First-principles data

Within HSE06 on r²SCAN geometries, an O atom (bonded to 3 In and 1 Zn; 2.78 Å from the defect) at an O vacancy holding one H (charge +1; as H on metal; the missing O was bonded to 4 In and 1 Zn; nearest metals Zn at 1.9 Å, In at 2.4 Å, In at 2.6 Å, In at 2.8 Å and In at 2.8 Å) in amorphous oxide of In and Zn in the atomic ratio 5:1 (remark: such values missed their lab check; a learned potential made the glass) is found to have a C_Q(¹⁷O) of 1.47 MHz. an O vacancy in amorphous InGaZnO4 of low density (4.75 g/cm³) (168-atom sample no. 1, Fermi level at the conduction band minimum, against ½O2) was studied in HSE06 (relaxed in HSE06) (remark: a learned potential made the glass; not checked against measurements), where its ΔE_f of the most stable configuration among the sites, q = +2 equals 2.93 eV and its ΔE_f of the most stable configuration among the sites, q = 0 equals 2.33 eV. Within rev-vdW-DF2, the band of the Ge-S stretch of SH bonded to Ge (one mode per cell) at the reacting site after the step H2S(g) → SH* + H* (at two bonded surface atoms (bare Ge and bare Ge)) on (110)-oriented germanium with hydrogen surface termination outside the reaction site (cell area 1.4 nm²) (remark: the product may have lower forms) is found to have a mean length of the bonds involved in the stretch of 2.274 angstrom. Within ωB97M-V//ωB97X-D3(BJ), the gas-phase dissociation WCl5(OH)⁺ → WCl4(OH) + Cl⁺ (remark: not checked against measurements) is found to have an energy change on dissociation at 0 K of 4.97 eV. A Pt dopant on a Ga site (Pt_Ga) in CuAu-ordered GaAlAs2 (P-4m2) (ordered alloy) was studied in HSE (remark: spin-orbit coupling matters here, and is left out; less sure for a partly filled d or f shell), where its donor level (+/0) above E_v equals 0.33 eV, its donor ionization energy (+/0) equals 1.51 eV, its acceptor ionization energy (0/-) equals 0.82 eV, its acceptor level (0/-) below E_c equals 1.03 eV, its double acceptor level (-/2-) above E_v equals 1.50 eV and its double acceptor level (-/2-) below E_c equals 0.34 eV. Within HSE, a Fe dopant on an Al site (Fe_Al) in YAl3N4 (Cm) (ordered-alloy cell, site 2a, N coordination number 4, mean interatomic distance to these N atoms 1.96 Å) (remark: this method missed its lab check on levels) is found to have a FWHM at 300 K of the luminescence from hole capture by a centre of charge -1 of 0.55 eV. the CH2C(C)CC(CH)CH2 + O → CH2C(C)CC(CH)CH + OH reaction with all species adsorbed on Ru(10-15) was studied in harmonic transition-state theory on RPBE//rev-vdW-DF2, where its log10 k_fwd (s⁻¹ per site, unit coverages) at 200 °C equals -5.5, its log10 k_fwd (s⁻¹ per site, unit coverages) at 300 °C equals -2.2, its log10 k_fwd (s⁻¹ per site, unit coverages) at 400 °C equals 0.1 and its 300 °C reverse rate constant per site at unit coverages, log10(k/s⁻¹) equals 4.1. the second transition state in the aqueous cleavage of the Si-N bond of Si(NHSiH3)3-NH2 (a cluster model of silicon nitride) by two HF (3 further explicit waters, etchant at 1 mol/L, its parts already together, associative path; at this point: Si-N breaks) was studied in B3LYP-D4/C-PCM, where its Si–N distance to the leaving group equals 2.697 angstrom and its magnitude of the imaginary frequency ν‡ equals 113 cm^-1. Si on Sb's site in AlSb (F-43m) (charge -1, no free-carrier scattering) was studied in HSE06 (partly with r²SCAN force constants) + T-matrix and Boltzmann transport (remark: the same calculation in r2SCAN missed its lab check on dopants that give free carriers; the defect's scattering is probably a little low), where its lattice thermal conductivity at 300 K for a defect concentration of 1 × 10¹⁷ cm⁻³ equals 68.4 W/(m·K), its lattice component of the thermal conductivity at 300 K with 1 × 10¹⁸ defects per cm³ equals 66.7 W/(m·K), its lattice thermal conductivity (LTC) with 1 × 10^19 defects/cm^3 at T = 300 K equals 57.0 W/(m·K), its lattice thermal conductivity at 300 K for a defect concentration of 1 × 10²⁰ cm⁻³ equals 34.4 W/(m·K) and its κ_L at 300 K with 1 × 10²¹ defects/cm³ equals 13.4 W/(m·K). Within PBEsol ΔSCF on r²SCAN+rVV10 geometries, a C atom (bonded to 3 H and C; one of 2 alike) of intact adsorbed ZnEt2 on clean RuAl(110) slab (at a coverage of 1.00/nm²) (remark: its lab check passed, but had no case like this; at best metastable, as a reacted form is lower) is found to have a C 1s binding energy (referenced to the Fermi level, calibrated to one measured line) of 284.37 eV. the electron-attachment-induced cleavage of vapor-phase CFI3 into neutral CI3 and the atomic fluorine anion was studied in r²SCAN-D4//ωB97X-D3(BJ) (remark: not checked against measurements), where its thermodynamic threshold energy at 0 K equals 0.82 eV. an interstitial O2 molecule in amorphous In2O3 (at a site beside a void where it rests at charge 0 as a triplet O2 molecule, with O bonded to In at 2.62 Å, In at 2.64 Å, and O bonded to no metal) was studied in DD-PBE0 (remark: a learned potential made the glass; not checked against measurements, and a related check on crystals missed; one site in one model), where its defect correlation energy U_eff equals 0.45 eV. A Sn dopant on a Si site (Sn_Si) in zinc-blende GeSi (RTA, T = 300 K, defect concentration 1×10²⁰ cm⁻³, charge state 0, ordered model) was studied in r²SCAN + T-matrix and Boltzmann transport (remark: this method missed its lab check; the real, disordered material conducts heat much less well), where its cut-off frequency below which phonon modes account for 50% of the lattice heat conduction equals 1.6 THz and its mean free path below which phonons carry 50% of the heat equals 490 nm. Mg-doped wurtzite AlN with 12.5% cation substitution and compensating N vacancies on 4.17% of N sites (zero stress, one Al42Mg6N46 special quasirandom structure (SQS)) was studied in HSE (remark: the same calculation in r2SCAN+rVV10 missed its lab check), where its ε_∞ perpendicular to c equals 4.23 and its optical dielectric constant along the c-axis equals 4.44. Within ωB97M-V//ωB97X-D3(BJ), the gas-phase reaction e + AlI3 → AlI2 + I⁺ + 2e (remark: not checked against measurements) is found to have a thermodynamic threshold energy at 0 K of 13.63 eV. Within CCSD(T)//ωB97X-D3(BJ), the gas-phase dissociative ionization e⁻ + RuMeF3 → RuF3⁺ + CH3 + 2 e⁻ (remark: not checked against measurements; a ground state's spin is unsure) is found to have a thermodynamic threshold energy at 0 K of 12.79 eV. Within PBE0-D3(BJ)/SMD//B3LYP-D4 with no outer waters, the aqueous equilibrium [Zr(H2O)8]⁴⁺ + F⁻ ⇌ [ZrF(H2O)7]³⁺ + H2O (remark: the same calculation in ωB97M-V/SMD missed its lab check; the method's mean absolute error on like measurements is 8.8 log units) is found to have a lg K for complex formation at 25 °C of 27.6. a Si dangling bond (backed by three O) with added Br near the interface of SiO2 on Si(001) (in the amorphous SiO2, 3.1 Å away from interface 1) was studied in HISS (remark: one site in one model; the site was built around H, so may be tight; a lower structure may be missing; not checked against measurements), where its ΔE_pass (molecular Br2 reference, E_F at Si midgap, negative if exothermic) equals -3.23 eV and its energy of passivation by HBr with elimination of 1/2 H2 (E_F midway between the Si VBM and CBM, negative if exothermic) equals -2.67 eV. Within optB88-vdW on rev-vdW-DF2 geometries, an ordered monolayer of the thiol C4H10S (R-SH → RS* + ½ H2, R = butyl) on bare Cu(111) surface (remark: this kind of calculation missed its lab check; without the metal adatoms that real thiolates bind) is found to have an energetically most favorable coverage on a per-molecule basis (out of 3.64, 4.55 and 5.21) of 4.55 molecules/nm². A Si dopant on a Zr site (Si_Zr) in monoclinic ZrO2 (chemical potentials referenced to the elemental phases) was studied in HSE (remark: a hybrid suits this metal reservoir poorly; not checked against measurements), where its defect formation energy with E_F halfway between the VBM and CBM equals 4.59 eV, its preferred defect charge q with the electron chemical potential at mid-gap equals 0.00 e, its E_f(q = 0, E_F = E_VBM) equals 4.59 eV, its E_f(q = -1, E_F = E_VBM) equals 9.32 eV and its E_f(q = -2, E_F = E_VBM) equals 14.19 eV. a tetragonal P4mm PbTiO3(001) slab between two Co-terminated CoAl(001) contacts held at the same potential (film: 17 cation layers, termination: PbO, electrodes: CoAl (CsCl prototype) strained to the film, model: abrupt single-domain) was studied in r²SCAN+rVV10 (remark: the same calculation in HSE06 missed its lab check; sensitive to spin; carriers spilled into the film in r2SCAN+rVV10, so barriers and fields reflect a pinned band edge, not the interface), where its Schottky barrier for electrons Φ_Bn (P away from the contact) equals 0.63 eV, its electron injection barrier at the electrode to which the polarization points equals -0.17 eV, its p-type Schottky barrier with polarisation pointing away from the interface equals 1.40 eV and its Schottky barrier for holes Φ_Bp (P toward the contact) equals 2.19 eV. Within GGA-PBEsol, the band of the bend of SiH bonded to two Cl and Si (the lower in wavenumber of 2 such; one mode per cell) at the reacting site after the step SiH2Cl2(g) → SiHCl2* + H* (at two bonded surface atoms (bare Si and bare Si)) on (110)-oriented silicon with hydrogen surface termination outside the reaction site (cell area 1.3 nm²) (remark: not checked against measurements; the product may have lower forms) is found to have an I_IR per cell (E ⊥ surface) of 52 km/mol. Within DD-PBE0 on r²SCAN geometries, an excess Mo atom in non-crystalline GeSe2 (net charge 0, mean of the cells) (remark: not checked against measurements; a learned potential made the glass; an electronic state is unsure; the guest binds to a flaw of the glass in some cells; a lower path may be missing; a saddle is unconfirmed) is found to have a barrier to diffuse 10 Å from its lowest-energy site of 3.50 eV. Within ωB97M-V//r²SCAN+rVV10, the etch reaction SnF4(s) + 2 PMe3(g) → SnF4(PMe3)2(g) of bulk solid SnF4 (I4/mmm) (remark: only r2SCAN+rVV10 has a lab check's verdict) is found to have a ΔE_overall per atom removed of -0.50 eV.